DFT results

Calculations on Hf2TiSi3O12 (P2) with PBEsol yield a density of 4.021 g/cm^3, an average nearest-neighbor distance of 1.689 angstrom, an a-axis lattice constant of 5.527 angstrom, a unit-cell parameter b of 5.716 angstrom, a unit-cell parameter c of 9.033 angstrom and a conventional-cell β of 99.73 degrees.
With PBE, we obtain for the (110) facet of intermetallic MgLiSn (F4̄3m) (slab thickness = 9.0 Å) (remark: doubtful: it includes the strain energy of another functional's geometry) a surface energy of 0.43 J m⁻².
Calculations on the (100) facet of indium gallium antimonide (InGa₂Sb₃) (I4̄m2) (slab thickness = 4.4 Å) with r2SCAN yield an E_vac − E_CBM of 3.99 eV.
Calculations on a neutral O vacancy defect (site 3 of 5) in ordered Ge₀.₅Si₀.₅O₂ (C2) (pure-element reservoirs, 36-atom supercell) with r2SCAN+D3(BJ) (remark: doubtful: it includes the strain energy of another functional's geometry) yield a formation energy of 4.13 eV.
Calculations on the (110) surface of chalcopyrite MgSiN2 (I-42d) (14.7 Å film) with PBEsol yield a surface energy of 2.20 J m⁻².
Calculations on a neutral Al-on-Ga antisite in Ga2AlPAs2 (Imm2) (30-atom cell) with PBEsol yield an average outward movement of the atoms coordinating the defect site of 0.004 angstrom and a largest displacement magnitude among host-lattice atoms of 0.006 angstrom.
With PET-OMat-S (machine-learned potential), we obtain for a neutral In vacancy defect in ordered In₀.₅Al₀.₅N (P3m1) (pure-element reservoirs, 36-atom supercell) a formation energy of 5.71 eV.
With SevenNet-0 (machine-learned potential), we obtain for substitutional O on the N site (site 4 of 4) in scandium aluminum nitride (ScAl₅N₆) (R3) (1/12 substitution) a substitution energy of -2.19 eV.